Simulation summary

DFT (r2SCAN) gives a neutral V vacancy (12-fold site) in TiVCSi (Pmm2) (32-atom cell, from the pure elements) an energy of formation of 2.53 eV.
r2SCAN0 gives Se substituting for S in celestine (SrSO4) (Pnma) (12.5% Se) a calculated largest eigenvalue gap in the neighborhood of the Fermi level of 8.594 eV and a calculated HOMO-LUMO gap of 8.594 eV.
TM gives the (100) surface of Ti3Al (Pmmn) (9.2 Å film) a density of states within about 0.2 eV of the Fermi energy of 1.256 states/eV per atom.
r2SCAN+D3(BJ)-ATM gives sulfur incorporated on the selenium sublattice (site 2 of 2) in La₄SbSe₃ (No. 47) (substituted fraction x = 1/12) a density of states within about 0.4 eV of the Fermi energy of 0.565 states/eV per atom.
hybrid DFT (HSE06) predicts that the (111) facet of MoZn₃ (No. 221) (slab thickness = 8.8 Å) has a density of states within about 0.2 eV of the Fermi energy of 0.428 states/eV per atom.
WC gives the (010) facet of SrLaO₄ (No. 8) (slab thickness = 10.1 Å) (remark: doubtful: it includes the strain energy of another functional's geometry) a surface energy per unit area of 0.73 J m-2.
AM05 predicts that Ti7Nb3Ga3Sb3 (P-62m) has a density of states within about 0.4 eV of the Fermi energy of 0.865 states/eV per atom.
DFT (r2SCAN) gives the (100) facet of FeIrB (No. 43) (slab thickness = 8.4 Å) an E_vac − E_F of 4.88 eV.
hybrid DFT (HSE06) gives Na₂BaFeV₂O₈ (No. 164) a magnetic moment per atom of 0.29 μB/atom.
hybrid DFT (HSE06) gives the (110) facet of YScIn₂N₄ (No. 99) (slab thickness = 11.7 Å) a surface energy per unit area of 0.90 J m-2.
DFT (LDA) gives the (001) facet of ScIrAl₂ (No. 63) (slab thickness = 7.0 Å) (remark: doubtful: it includes the strain energy of another functional's geometry) a surface energy per unit area of 1.93 J m-2.
HISS gives chalcopyrite zinc silicon diphosphide a calculated largest eigenvalue gap in the neighborhood of the Fermi level of 2.283 eV and a calculated HOMO-LUMO gap of 2.283 eV. In experiments on it, the band gap is 2.15 eV (chalcopyrite, single crystal, 77 K, pseudodirect, lowest of three valence bands, polarized optical absorption).